Computed values

According to DFT (r2SCAN), CaAu₄Sn₁₂ in Im3̄ has a shortest Au–Sn distance of 2.75 Å and a shortest Ca–Sn distance of 3.67 Å.

According to DFT (r2SCAN), AuAs2 in C2/c has a distance between nearest arsenic atoms of 2.46 Å and a shortest Au–As distance of 2.57 Å.

According to r²SCAN+U, Cu₂CoMn₃(PO₄)₆ in P1 has a shortest P–O distance of 1.49 Å, a shortest Mn–O distance of 1.83 Å, a shortest Co–O distance of 1.86 Å and a shortest Cu–O distance of 1.97 Å.

According to DFT (r2SCAN), cubic LuCu₅ has a distance between nearest copper atoms of 2.42 Å and a shortest Lu–Cu distance of 2.86 Å.

At the DFT (r2SCAN) level, Pd₇GaGe₂ in I4/mmm shows a shortest Pd–Ge distance of 2.48 Å, a shortest Pd–Ga distance of 2.75 Å and a distance between nearest palladium atoms of 2.75 Å.

According to DFT (r2SCAN), Zr₂ZnGe₂ in C2/m has a shortest Zn–Ge distance of 2.46 Å and a shortest Zr–Ge distance of 2.78 Å.

At the DFT (r2SCAN) level, WCrMn2Fe2Al2 in P-4m2 shows a shortest Fe–Al distance of 2.57 Å, a shortest W–Fe distance of 2.57 Å, a shortest Cr–Mn distance of 2.58 Å and a shortest Mn–Al distance of 2.58 Å.

At the DFT (r2SCAN) level, Nb₄WSi₃ in I4/mcm shows a distance between nearest silicon atoms of 2.53 Å, a distance between nearest tungsten atoms of 2.53 Å, a shortest W–Si distance of 2.60 Å and a shortest Nb–Si distance of 2.65 Å.